| compound | space group | functional | remark | result |
|---|---|---|---|---|
| Cd₄Hg₄S₇Se | No. 156 | Stillinger-Weber (force field) | without LO-TO splitting | ω_max(Γ) 367 cm^-1 |
| Ag₂CdSiSe₄ | No. 121 | r²SCAN | - | calculated minimum vertical band gap 0.864 eV |